DFT results

C7H8OS2 (space group Pca2_1, #29); r²SCAN+SOC; r2SCAN band gap with spin-orbit coupling: 2.83 eV
CsSrScF6 (space group Imma, #74); r²SCAN+SOC; r2SCAN band gap with spin-orbit coupling: 6.94 eV
InOF (space group Pbcm, #57); r²SCAN+SOC; r2SCAN band gap with spin-orbit coupling: 1.80 eV
PbSe (space group I4/mmm, #139); r²SCAN+SOC; r2SCAN band gap with spin-orbit coupling: 0.61 eV [measured: PbSe (Fm-3m): band gap = 0.28 eV (300 K)]